| compound | space group | case | functional | remark | result |
|---|---|---|---|---|---|
| La4MnOS6 | P63mc | neutral S vacancy (5-fold site), 24-atom cell | GGA-PBEsol | not the ground state | calculated energy gap between occupied and unoccupied states 0.161 eV; calculated largest spacing between adjacent energy levels near the Fermi level 0.360 eV |
| Nb4N5 | I4/m | - | r²SCAN+rVV10 | - | DOS within ~0.4 eV of E_F 0.221 states/eV per atom |
| In6Al2P5Sb3 | Pm | neutral indium vacancy (site 6 of 6), 32-atom host supercell | HSE | doubtful: the moment doesn't fit the electron count, so bands are partly filled on this k-mesh | calculated energy gap between occupied and unoccupied states 0.000 eV; net magnetic moment of the simulation cell (spin only) 1.75 Bohr magnetons; maximum site-projected spin moment 0.296 Bohr magnetons |
| Ta2W3 | P4/mmm | (1 0 1) surface, film thickness 12.5 Å | r²SCAN | - | surface energy per unit area 3.84 J/m2 |